Calculated properties

Task: estimate the MACE-MPA-0 (machine-learned potential) result for Ti$_2$Rh$_2$Co$_2$ZnAl in No. 74.
Answer: VRH shear modulus G 74.38 GPa, Young's modulus E in the Hill approximation 198.4 GPa, highest Γ-point phonon frequency of the simulation cell 349.2 cm-1, configurational energy (P$\bar{4}$m2 ordering taken as zero) -23.11 meV/atom, Poisson's ratio ν$_H$ in the Hill approximation 0.334 and aggregate compressional wave velocity V$_P$ 6.119 km/s

Task: estimate the r²SCAN result for ZrTa2Mo2C5 in C2/m (+3% biaxial strain in the (100) plane).
Answer: volume 11.8 A^3/atom

Q: What does HSE06 give for Hg$_2$GeSiAs$_4$ in No. 42 (remark: doubtful: it includes the strain energy of another functional's geometry)?
A: The heat of formation is 0.02 eV atom⁻¹.

Task: estimate the r²SCAN result for SrTaH7 in P21/m (at 12 GPa) (remark: doubtful).
Answer: average electron effective mass 1.82 m_e

Task: estimate the PBEsol result for CdBe$_4$S$_2$Se$_3$ in No. 44.
Answer: heat of formation -0.80 eV atom⁻¹

Q: What does rev-vdW-DF2 give for C$_6$H$_{14}$F$_2$N$_2$O$_{10}$Sn$_2$ in No. 2 (at p = 3 GPa)?
A: The directionally averaged hole effective mass (harmonic mean) is 2.082 m_e.

Task: estimate the HSE06+D3 result for C18H12P4 in P-1 (at 2 GPa).
Answer: theoretical direct band gap 0.986 eV

Q: What does r²SCAN give for BaLaFeSbO$_6$ in No. 8?
A: The mean bond length between the Sb site and its 6 nearest neighbours is 1.999 Å.

Task: estimate the PET-OMat-S (machine-learned potential) result for TiCuB in No. 63.
Answer: VRH shear modulus G 130.7 GPa, Young's modulus E in the Hill approximation 315.4 GPa, relative total energy (P$\bar{3}$m1 phase taken as zero) -143.6 meV/atom, Poisson's ratio ν$_H$ in the Hill approximation 0.207, aggregate compressional wave velocity V$_P$ 7.570 km/s and aggregate shear-wave velocity V$_S$ 4.602 km/s

Q: What does HSE12s give for tetragonal Nb$_5$Ge$_3$ (+0.5% equibiaxial strain in (100))?
A: The theoretical bandgap is 0.00 eV.
As measured, unstrained Nb5Ge3 (I4/mcm) has a band gap of 0 eV (a metal, no gap).

Task: estimate the r²SCAN result for ScTaMo$_4$ in No. 12.
Answer: electronic density of states near the Fermi level (within about 0.2 eV) 0.714 states/eV per atom

Task: estimate the MS0 result for Ba$_2$InSnP in No. 11 (remark: doubtful: it includes the strain energy of another functional's geometry).
Answer: heat of formation -0.85 eV atom⁻¹

Q: What does PBEsol give for Sr$_5$Cd in No. 123?
A: The heat of formation is -0.10 eV atom⁻¹.

Task: estimate the rev-vdW-DF2 result for Fe$_4$IrPdGe$_2$ in No. 115.
Answer: magnetic moment 1.14 Bohr magnetons per atom

Task: estimate the r²SCAN result for Y$_3$Hg$_4$Al$_2$ in No. 12 (in the unit cell of Y$_3$Zn$_4$Al$_2$).
Answer: theoretical bandgap 0.00 eV

Task: estimate the mBJ result for NaCaHfNbO$_6$ in No. 216 (in the unit cell of NaSrHfNbO$_6$) (remark: doubtful).
Answer: directionally averaged hole effective mass (harmonic mean) 1.753 m_e

Q: What does TASK give for sodium yttrium oxide in No. 194 (at p = 10 GPa)?
A: The theoretical direct band gap is 6.047 eV.

Q: What does LDA give for MgCdS$_2$ in No. 156 (+2% equibiaxial strain in (10$\bar{1}$0))?
A: The volume is 23.3 A^3/atom.

Task: estimate the r²SCAN result for MgZnSe$_2$ in No. 160.
Answer: static dielectric constant ε$_0$ 8.1

Q: What does PET-OMat-S (machine-learned potential) give for InHf$_5$N$_4$ in No. 12?
A: The lowest ω$_{opt}$(Γ) (< 0 if imaginary) is 88.37 cm-1.

Q: What does DD-RSH-CAM give for C$_4$H$_{12}$F$_4$O$_2$Te$_2$Pb$_2$ in No. 2 (at p = 4.5 GPa)?
A: The theoretical direct band gap is 5.426 eV.

Q: What does PET-OMat-S (machine-learned potential) give for Pb4HgSe2Te3 in I4mm (remark: without LO-TO splitting)?
A: The ω$_{max}$(Γ) is 126 cm-1.

Q: What does PET-OMAD-S (machine-learned potential) give for BaAg2InSe4 in I-42m?
A: The heat of formation is -0.71 eV atom⁻¹.

Task: estimate the LDA (VWN) result for VIr$_2$Zn in No. 123.
Answer: theoretical bandgap 0.00 eV